Formula & Symmetry & Case & Method & Remark & Top optical phonon [cm⁻¹] \\
\hline
RhAgCu2 & P4/mmm & on the lattice of NiAgCu2 & PBEsol & without LO-TO splitting & 281 \\